Simulation summary

According to hybrid DFT (HSE06), the point defect Ga_Si in zincblende silicon carbide (3C polytype, charge 0, spin 1/2, about C3v symmetry, nucleus: Si with 4 C at 1.88 to 1.89 Å, 3.47 Å from the atom with the most spin, mean of 3 alike) (remark: the isotropic part lacks core polarization) has a principal ²⁹Si hyperfine value (smallest in size) of 6.12 MHz, a principal ²⁹Si hyperfine value (middle in size) of 6.44 MHz and a principal ²⁹Si hyperfine value (largest in size) of 6.71 MHz.
According to hybrid DFT (HSE06), the point defect Irᵢ in β-silicon nitride [No. 176] (charge -2, spin 1/2, about C3h symmetry, nucleus: Si with 4 N at 1.72 to 1.74 Å, 6.05 Å from the atom with the most spin, mean of 6 alike) (remark: this charge is never the stable one; the isotropic part lacks core polarization) has a principal ²⁹Si hyperfine value (smallest in size) of -1.09 MHz, a principal ²⁹Si hyperfine value (middle in size) of -1.10 MHz and a principal ²⁹Si hyperfine value (largest in size) of -1.26 MHz.
According to hybrid DFT (HSE06), the P_Si–Ga_Si pair in α-quartz silica (charge +1, spin 1/2, about C1 symmetry, nucleus: Si with 4 O at 1.60 to 1.64 Å, 3.87 Å from the atom with the most spin) (remark: HSE06, which gave the structure, may spread the hole too far; the isotropic part lacks core polarization) has a principal ²⁹Si hyperfine value (smallest in size) of 2.66 MHz, a principal ²⁹Si hyperfine value (middle in size) of 4.17 MHz and a principal ²⁹Si hyperfine value (largest in size) of 4.26 MHz.
At the hybrid DFT (HSE06) level, the Se_Si–S_Si pair in silicon (charge +1, spin 1/2, about C3v symmetry, nucleus: Si with 1 S at 2.29 Å and 3 Si at 2.33 to 2.36 Å, with the most spin, mean of 3 alike) (remark: probably depends on the cell's size; sensitive to the k-mesh; the isotropic part lacks core polarization) shows a principal ²⁹Si hyperfine value (smallest in size) of -11.3 MHz, a principal ²⁹Si hyperfine value (middle in size) of -11.5 MHz and a principal ²⁹Si hyperfine value (largest in size) of -27.9 MHz.